DFT results

Within PBEsol, MgLaRhGe2 (I-4m2, no. 119) is found to have a volume per atom of 19.3 Å³/atom.
In4AlP3Sb2 (I-4m2, no. 119) was studied in HSE06, where its volume per atom equals 28.1 Å³/atom.